formula	case	theory	remark	minimum Co–Si bond length [Å]	d_max(Co–Si) [Å]	substrate–adsorbate bond distance d(Co–Ta) [Å]
Si-terminated bare CoSi₂(111) surface (outermost trilayer Si-Co-Si)	surface Co atom (bonded to 7 Si, and to Ta of the adsorbate; 0.3 Å below the adsorbate-free surface's top heavy atom) beside intact adsorbed TaCl5, coverage 0.91 per nm²	r2SCAN+rVV10	at best metastable, as a reacted form is lower	2.23	2.51	2.58